Simulation summary

MnGa2O4 [R-3], (10-11) surface by r2SCAN+U => specific surface energy 1.12 J/m^2
LiMg4Cd2AlTe8 [I-4m2, no. 119], Sb atom occupying a Te lattice site by r2SCAN+rVV10, against HSE06's band edges => acceptor charge transition level referenced to the VBM 0.77 eV, distance of the deepest charge transition level from the closer band edge 0.77 eV, acceptor-related emission peak energy 0.85 eV, classical capture barrier 0.52 eV